Simulation summary

fragmentation of adsorbed SiHCl3 into adsorbed SiHCl2 and one chlorine adatom on the Si-terminated (112) face of tetragonal WSi2 with silicon predeposited at an areal density of 14.5 atoms/nm², supercell area of 1.24 nm² / optB88-vdW//rev-vdW-DF2 (remark: the same calculation in rev-vdW-DF2 missed its lab check on clean surfaces' barriers; the search may have missed a lower arrangement of the layer; the saddle is mainly another motion than the bond's breaking; it binds differently on the clean surface) / change in apparent activation energy relative to the clean surface, both measured from the gas phase -0.21 eV
reaction SiHCl3* → SiHCl2* + Cl* on Si-terminated NiSi2(111) precovered with 7.8 CO per nm², supercell area of 1.15 nm² / rev-vdW-DF2 (remark: this method missed its lab check on clean surfaces' barriers; the layer has a lower arrangement that the search missed; the surface itself rearranges; counts from the reactant's rearranged layer; the top may be too high, as its layer is in a higher form than the reactant's; the layer is metastable; the barrier may be too low, as DFT didn't follow the whole path) / saddle-point energy with respect to the gaseous reactant 1.73 eV
orthorhombic (Pca2_1) Hf0.5Zr0.5O2(001) ferroelectric capacitor with W(110) electrodes at zero bias, 8 cation planes thick, ordered alloy, bcc W strained to fit the film, abrupt single-domain model, polarization counted from cubic fluorite, with V in place of all the outermost cations and 1/2 O added for each outermost cation at its top interface / r2SCAN+rVV10 (remark: not checked against measurements; sensitive to spin) / difference in average electron barrier height of the two interfaces (polarization up minus down) 0.05 eV
ferroelectric LiTaO3 (R3c), interstitial Pt / HSE (remark: a lower state may be missing; spin-orbit coupling matters here, and is left out; less sure for a partly filled d or f shell; a charge may not be stable; the host's gap is unsure; this method missed its lab check) / (0/−) thermodynamic transition level above the valence band edge 4.91 eV / (0/−) thermodynamic transition level below the conduction band edge 0.52 eV / (−/2−) thermodynamic transition level above the valence band edge 4.99 eV / (−/2−) thermodynamic transition level below the conduction band edge 0.44 eV
alpha-arsenic(III) telluride (C2/m, #12), vanadium at the As position, Wyckoff letter i, multiplicity 4, bonded to 6 Te, mean bond length 2.87 Å / r2SCAN+rVV10 with HSE06 band edges (remark: spin-orbit coupling matters here, and is left out; less sure for a partly filled d or f shell; this method missed its lab check) / (0/−) thermodynamic transition level above the valence band edge 0.47 eV / (0/−) thermodynamic transition level below the conduction band edge 0.29 eV
m-HfO2(010) between two Mo(110) contacts (5.6 extra O/nm²), O atom (bonded to 4 Hf at 2.12 to 2.21 Å; 2.6 Å from the defect's centre; 4.2 Å into the monoclinic HfO2(010) from the electrode's outer plane) at N on O's site (4.5 Å into the monoclinic HfO2(010) from the electrode's outer plane) in a stack / r2SCAN ΔSCF (remark: atoms' shifts narrowly missed their lab check; one small model of the interface; the shift's zero is unsure by a few tenths of an eV) / O 1s core-level shift relative to the mean binding energy 3 to 5.5 Å from the metal in defect-free monoclinic HfO2(010) 0.11 eV
transition state of the gas-phase protolysis MoO2I2 + CH3CH(CH3)OH → MoO2(CH3CH(CH3)O)I + HI, singlet pathway / ωB97X-D3(BJ) / length of the forming H–I bond 1.77 Å / MBO of the forming H–I bond 0.69
the reaction AlH(CH3)2* → AlH(CH3)* + CH3* on Al-terminated RuAl(100) precovered with 11.2 CO per nm², 1.07 nm² cell / optB88-vdW//rev-vdW-DF2 (remark: this method puts whole depositions too far uphill; an adsorbed state may be short-lived; the layer rearranges into a higher form than its reference, and a lower one may exist) / reaction energy for separately adsorbed reactants and products 0.93 eV
β-Si3N4(0001) covered with NH2 (6.0 nm⁻²) and NH (6.0 nm⁻²), band of the symmetric N-H stretch of hydrogen-bonded NH2 bonded to Si (one mode per cell) at the reacting site after the step N-H* + RuCp2 → N-Ru(C5H5)* + CpH, 1.5 nm² surface cell / r2SCAN+rVV10 (remark: such values missed their lab check in r2SCAN+rVV10; the product may have lower forms) / harmonic wavenumber 3450 cm-1 / harmonic vibrational frequency upon H-to-D isotopic substitution 2496 cm-1
clean Ir(111), band of the symmetric C-H stretch of CH3 bonded to Si (3 modes per cell) at the reacting site before the step SiMe3* → SiMe2* + Me* (earlier: SiMe3(NMe2) dissociates at its bond to NMe2), 1.0 nm² surface cell / rev-vdW-DF2 (remark: such values missed their lab check in r2SCAN+rVV10) / intensity-weighted centroid of the harmonic frequencies 2904 cm-1
F-43m GaSb host with tin incorporated at 3.12% of the antimony lattice positions (5.5×10²⁰ cm⁻³), ordered doping with neutral centers, lattice parameters constrained to undoped r2SCAN+rVV10 values, excluding spin-orbit coupling / TASK on r2SCAN geometries (remark: not checked against measurements) / distance of the Fermi level below the top of the valence band when as many holes are added to the undoped host's rigid bands 0.272 eV / Fermi-level DOS of the undoped crystal in the rigid-band approximation (RBA) at the same hole density p 3.2e+21 per eV per cm³
bromine-terminated silicon (100) in the 2×1 reconstruction (one Br at each end of every dimer), one impact of a neutral 5 eV Cl atom, impinging normally, impact parameters 0.93 Å (Br, 2.1 Å above the top) and 0.70 Å (Si, at the top), slab 0 K / r2SCAN molecular dynamics (remark: one trajectory, not a mean) / kinetic energy of the remaining atoms at the end of the simulation (483 fs) 1.37 eV / final ΔE_pot (t = 483 fs) 1.58 eV / energy dissipated by the damping representing the surrounding solid by the end of the 483 fs run 0.71 eV
niobium disilicide (P6222, #180), C40 structure, (11-20)[0001] shear, all other stress components relaxed / RPBE (remark: not checked against measurements; in r2SCAN an instability sets in before the peak) / engineering shear strain at peak shear stress 21 %
initially clean InP(110) after adsorption of 4.1 I atoms per nm², removal of one surface atom as InI3(g), 1.47 nm² supercell / r2SCAN+rVV10 (remark: not checked against measurements; a rebuilt layer, which a real surface needn't reach; an upper bound) / energy cost of removal at the easiest site found, with any ligands abstracted from the surface 3.83 eV
reactant complex of the gas-phase ligand exchange Ti(CH3)2Cp2 + AlCl3 → Ti(CH3)2CpCl + AlCpCl2, multiplicity = 1 / r2SCAN-D4//ωB97X-D3(BJ) (remark: not checked against measurements) / relative enthalpy at 298 K (vs. separated reactants) -95.8 kJ mol⁻¹
alpha-aluminium oxide, Si at the Al position adjacent to C at the Al position, charge -1, C1 symmetry, local vibrational mode: the 2nd highest of 5 / r²SCAN (remark: its lab check passed, but had no case like this) / harmonic wavenumber 1056 cm-1 / harmonic frequency with ¹³C substituted for ¹²C at the defect C atom 1055 cm-1 / harmonic frequency with the defect's ²⁸Si replaced by ³⁰Si 1043 cm-1
clean Ta(110), ordered monolayer of the amine C12H27N (R-NH2 → RNH2*, R = dodecyl), molecular coverage 5.21 nm⁻², 2 per periodic cell / r2SCAN+rVV10 on rev-vdW-DF2 geometries (remark: this kind of calculation missed its lab check; such changes were mostly too negative) / WF shift vs. uncoated substrate -3.25 eV
Sr- and Ta-codoped o-Hf0.5Zr0.5O2 (Pca2₁), Sr at 6.25% and Ta at 12.5% of the cation sublattice, fully relaxed, single Hf13Zr13Ta4Sr2O64 SQS / HSE06 on r2SCAN+rVV10 geometries (remark: not checked against measurements) / calculated band gap E_g (counting any defect levels) 5.15 eV
the gas-phase dissociative electron attachment e⁻ + PCl2(NEt2) → PCl(NEt2) + Cl⁻ / CCSD(T)//ωB97X-D3(BJ) (remark: not checked against measurements) / thermochemical threshold E_th(0 K) -0.04 eV
AlSb (F-43m), Au on Al's site / DD-RSH-CAM (remark: spin-orbit coupling matters here, and is left out; may be too deep; less sure for a partly filled d or f shell) / (0/−) thermodynamic transition level above the valence band edge 0.49 eV / (0/−) thermodynamic transition level below the conduction band edge 1.30 eV / (−/2−) thermodynamic transition level above the valence band edge 0.86 eV / (−/2−) thermodynamic transition level below the conduction band edge 0.93 eV
nickel monosilicide (Pnma, #62), Cd at the Ni position / r²SCAN / partial charge on cadmium from Bader analysis 0.05 e / magnetic moment on the Cd atom 0 Bohr magnetons / Ω_rel 13.3 Å^3 / nearest Cd–Si separation 2.48 Å / nearest Cd–Ni separation 2.64 Å
sinoite (disilicon dinitride oxide), Au diffusing interstitially, path: the lowest for long-range travel along one line, charge +1 / r²SCAN (remark: not checked against measurements) / activation energy for migration 0.55 eV / activation volume for migration (positive when the barrier increases with pressure) 5.5 Å^3 / ∂E_m/∂ε_biax in the (001) plane, tensile strain positive -105 meV/% / strain coefficient of the migration energy under uniaxial tension along [100] -10 meV/%
solid Hg(SiMe3)2, molecular crystal, space group Ccce, 4 formula units per primitive cell / rev-vdW-DF2 (remark: this method missed its lab check on differences between like compounds; melting and decomposition are ignored; this method overstates metal-organics' vapor pressures, on average over tenfold; a very soft mode may overstate the entropy and pressure; this functional's sublimation energies depend on the pseudopotentials) / common logarithm of the equilibrium vapor pressure in Pa at 25 °C 0.2 / common logarithm of the equilibrium vapor pressure in Pa at 75 °C 2.4 / common logarithm of the equilibrium vapor pressure in Pa at 125 °C 4.1 / sublimation point at 1 Torr 341 K
Co at a Ni site of the [1-10] Σ9 (221) symmetric tilt grain boundary in NiAl with the CsCl structure, substitutional at the most open Ni site, one solute per 0.74 nm² / r²SCAN (remark: not checked against measurements) / segregation energy from substitutional solution in the NiAl bulk (negative when the solute is bound) 0.26 eV